Calculated properties

compound, space group, theory, remark, result
PdBaSe2, "Cmcm, orthorhombic", HSE06, -, "calculated Eg^dir 1.04 eV; bandgap calculated with spin–orbit coupling (SOC) 0.99 eV; calculated direct gap Eg,dir with spin-orbit coupling included 1.00 eV"
YS2H, "P2_1/m, monoclinic", HSE06, -, calculated Eg^dir 3.12 eV; bandgap calculated with spin–orbit coupling (SOC) 3.05 eV
TiF4, "C2/c, monoclinic", r2SCAN+rVV10, -, calculated Eg^dir 5.69 eV
NpYTl2Cl8, "P2/m, monoclinic", HSE06, -, calculated Eg^dir 3.37 eV
Ga2Zn3CdAg2S8, "P1, triclinic", GW (G₀W₀@r2SCAN), -, "calculated Eg^dir 2.88 eV; QP renormalization factor Z_VBM 0.77; QP weight at the CBM 0.81; bandgap calculated with spin–orbit coupling (SOC) 2.87 eV; calculated direct gap Eg,dir with spin-orbit coupling included 2.87 eV"
NpPdSrO6, "P-31c, trigonal", HSE06, -, calculated Eg^dir 2.97 eV
Ta2MnBa3O9, "P-3m1, trigonal", HSE06, -, calculated Eg^dir 3.64 eV; bandgap calculated with spin–orbit coupling (SOC) 3.46 eV
Os2Sm3O10, "P-1, triclinic", HSE06, 4f levels left out, calculated Eg^dir 0.31 eV